First-principles data

Compound, Space group, System, Theory, Result
MnNi7, Fm-3m, at 8 GPa, r²SCAN, density of states within about 0.2 eV of the Fermi level 0.870 states/eV per atom; spin polarisation near the Fermi level -68.23 %; largest spin moment on one atom 3.501 μB
BiCo2F9, P321, -, PET-OMat-S (machine-learned potential), shear modulus (Hill average) 11.02 GPa; Young's modulus (Hill average) 26.91 GPa; elastic constant C11 15.48 GPa; elastic constant C12 6.57 GPa; elastic constant C13 17.66 GPa; elastic constant C33 82.11 GPa
lithium orthoantimonate, I4/mmm, -, HSE06, calculated smallest direct gap 4.201 eV; hole mass (harmonic mean over directions) 1.189 m_e
Ni7Ge, P-6m2, +1.2% biaxial strain in the (0001) plane, rVV10, "density of states within about 0.2 eV of the Fermi level 1.637 states/eV per atom; spin polarisation near the Fermi level -65.58 %; largest spin moment on one atom 0.635 μB; energy relative to the unstrained cell 3.440 meV/atom; mean in-plane stress, positive in tension 3.708 GPa"